Simulation summary

HSE06 on r2SCAN geometries gives an O atom (neighbours Ga at 1.82 Å (which has 3 O), In at 2.12 Å (5 O), In at 2.24 Å (6 O); 2.9 Å from the defect) at an O vacancy (charge +1; the missing O was bonded to 1 In and 2 Ga; nearest metals Ga at 1.8 Å, Ga at 2.1 Å, In at 2.6 Å, Ga at 3.3 Å and Zn at 3.6 Å) in non-crystalline In–Ga–Zn oxide with [In]:[Ga]:[Zn] = 3:2:1 (remark: a learned potential made the glass; it may ionize in a larger cell; this form is never the stable one in HSE06) a s-projected atomic spin population (PAW sphere) of 0.007 electrons and a p-electron spin moment of the atom within its PAW sphere of 0.056 electrons. r2SCAN meta-GGA gives an O atom (neighbours Ga at 1.81 Å (which has 3 O), Zn at 1.94 Å (4 O), In at 2.13 Å (5 O); 3.21 Å from the defect) at an O vacancy holding two H (charge +1; as H2; the missing O was bonded to 2 In, 1 Ga and 1 Zn; nearest metals Zn at 2.2 Å, Ga at 2.3 Å, In at 2.6 Å, In at 2.6 Å and Ga at 3.2 Å) in amorphous InGaZnO4 of low density (4.75 g/cm³) (remark: a learned potential made the glass; this form is never the stable one in HSE06) a s-projected atomic spin population (PAW sphere) of 0.003 electrons and a p-electron spin moment of the atom within its PAW sphere of 0.042 electrons.